Simulation summary

MoPt₄ [#139] / HSE06 hybrid DFT / DOS near EF (about ±0.2 eV): 0.685 states/eV per atom
SnMoSSe3 [Pm] / DFT (PBEsol) (remark: doubtful: the average over energy may be far from the value at the Fermi level itself, and can even change the other way) / DOS near EF (about ±0.2 eV): 0.348 states/eV per atom